AgCu$_2$I$_4$ [I-4, tetragonal], substitutional Br impurity at the I site, 1/20 substitution
functional: TM
density of states within about 0.4 eV of the Fermi energy: 0.790 states/eV per atom

C$_2$SbSc$_3$ [P6$_3$/mmc, hexagonal], substitutional W impurity at the Sc site (3-fold site), 1/18 substitution
functional: optB88-vdW
remark: doubtful: the cells may differ in a second way, such as a distortion that only some of them made, so their differences needn't come from the stated change
density of states within about 0.4 eV of the Fermi energy: 0.332 states/eV per atom

Mo$_3$Ta [P4/mmm, tetragonal], neutral vacancy on the Mo sublattice (next to 4 Mo and 4 Ta), cell size N$_{atoms}$ = 32
functional: r2SCAN+D3(BJ)-ATM+SOC
density of states within about 0.4 eV of the Fermi energy: 0.599 states/eV per atom

In$_3$Sc$_{10}$Te$_3$ [P-62m, hexagonal]
functional: HSE06
density of states within about 0.4 eV of the Fermi energy: 0.590 states/eV per atom

Fe$_3$Ti$_2$Zr [P4/mmm, tetragonal]
functional: LDA
density of states within about 0.4 eV of the Fermi energy: 0.647 states/eV per atom

BBrCl$_4$Sc$_4$ [C2/m, monoclinic], neutral B self-interstitial, cell size N$_{atoms}$ = 30
functional: HSE12s
density of states within about 0.4 eV of the Fermi energy: 0.228 states/eV per atom

HfPtSc [Pnma, orthorhombic]
functional: r²SCAN
density of states within about 0.4 eV of the Fermi energy: 0.629 states/eV per atom

Ti3Al2 [R-3m]
functional: r2SCAN+rVV10
density of states within about 0.4 eV of the Fermi energy: 0.624 states/eV per atom
spin polarization near the Fermi level: -10.19 %
maximum local spin moment: 0.836 μ_B

Ti6NiBi2 [P31m], neutral O interstitial, 27-atom cell
functional: MGGAC
density of states within about 0.4 eV of the Fermi energy: 0.793 states/eV per atom

IrSiY [Pnma, orthorhombic]
functional: r2SCAN+SOC
density of states within about 0.4 eV of the Fermi energy: 0.373 states/eV per atom

AgBa$_2$Sn$_4$Zn$_3$ [P-4m2, tetragonal], neutral Ba self-interstitial, cell size N$_{atoms}$ = 30
functional: r²SCAN
density of states within about 0.4 eV of the Fermi energy: 0.306 states/eV per atom

PtS$_4$Y$_5$ [I4/mmm, tetragonal], neutral vacancy on the Y sublattice (next to 1 Pt and 5 S), cell size N$_{atoms}$ = 30
functional: PBEsol
density of states within about 0.4 eV of the Fermi energy: 0.459 states/eV per atom

Cu$_3$PdSn$_4$Sr$_2$ [C222, orthorhombic], substitutional Zr impurity at the Sr site, 1/6 substitution
functional: r²SCAN
density of states within about 0.4 eV of the Fermi energy: 0.415 states/eV per atom

TaMo3Se8 [Imm2], Nb substituting for Mo (site 2 of 2), 1 in 6
functional: rVV10
density of states within about 0.4 eV of the Fermi energy: 0.525 states/eV per atom

La3NiIn5 [P31m], Sn substituting for In (9-fold site), 1 in 15
functional: HSE06
density of states within about 0.4 eV of the Fermi energy: 0.394 states/eV per atom

NiAs-type STi, substitutional Ag impurity at the Ti site, 1/18 substitution
functional: HISS
density of states within about 0.4 eV of the Fermi energy: 0.408 states/eV per atom